Simulation summary

Calculations on S at the asymmetric 35.4° grain boundary (1 -4 1)/(-11 -4 5) (Σ27) in L12 Al3Sc (lowest-lying configuration found, 1.88 solute atoms nm⁻²) with DFT (r2SCAN) (remark: not checked against measurements; the solute changed the boundary's structure; a lower structure may exist) yield a segregation energy from its most stable site in bulk Al3Sc (negative if bound) (mean per solute atom) of -3.81 eV.